At the ωB97M-V//ωB97X-D3(BJ) level, RhCl(CO) + PH$_3$ → RhH(PH$_2$)Cl(CO) (gas phase, oxidative addition) (remark: this method missed its lab check on transition metals' reaction enthalpies) shows a reaction enthalpy at 298 K of -121.9 kJ/mol, a Gibbs energy of reaction at 100 °C and 1 bar of -68.9 kJ/mol, a Gibbs energy of reaction at 200 °C and 1 bar of -55.0 kJ/mol, a Gibbs energy of reaction at 300 °C and 1 bar of -41.3 kJ/mol and a Gibbs energy of reaction at 400 °C and 1 bar of -27.8 kJ/mol. According to DFT-r2SCAN, an O atom (bonded to 2 In, 1 Ga and 1 Zn; 3.28 Å from the defect) at an O vacancy holding two H (charge 0; as two H on metals; the missing O was bonded to 2 In and 1 Ga; nearest metals Ga at 2.0 Å, In at 2.0 Å, In at 2.2 Å, Ga at 3.2 Å and Ga at 3.4 Å) in amorphous oxide with a metal composition of In:Ga:Zn = 3:2:1 (remark: not checked against measurements; a learned potential made the glass; with the core hole its sign may differ) has an initial-state O 1s binding-energy shift (relative to its element's mean in the defect-free film) of 0.32 eV and an initial-state O 1s binding-energy shift (relative to the same atom without the defect) of -0.01 eV. According to rev-vdW-DF2, the reaction Si3H8* + Cl* → SiH3SiH2SiH2* + HCl* on Ru/Si-terminated CsCl-type RuSi(110) precovered with 7.2 Cl per nm² (0.97 nm² surface supercell) (remark: this method missed its lab check on clean surfaces' barriers; an adsorbed state may be short-lived; the surface itself rearranges; the layer rearranges into a higher form than its reference, and a lower one may exist; the barrier may be too high, as the path starts above the reactants' lowest state; the barrier may be too low, as DFT didn't follow the whole path) has a reverse activation barrier from the separately adsorbed products of 1.54 eV. At the DFT-HSE06 level, the hafnium–calcium complex (Hf$_\text{Al}$–Ca$_\text{Al}$) in wurtzite AlN (lowest formation energy configuration for each q) (remark: not checked against measurements) shows a relaxation volume (charge +1, Fermi level at the valence band top) of 19.6 Å³, a relaxation volume (charge +1, Fermi level at the conduction band bottom) of 26.6 Å³, a slope of the formation energy with tensile biaxial strain in the (001) plane (charge +1, Fermi level at the valence band top) of -396 meV/%, a slope of the formation energy with tensile strain under uniaxial stress along [100] (charge +1, Fermi level at the valence band top, minimum over orientations) of -157 meV/% and a slope of the formation energy with tensile strain under uniaxial stress along [100] (charge +1, Fermi level at the valence band top, maximum over orientations) of -130 meV/%.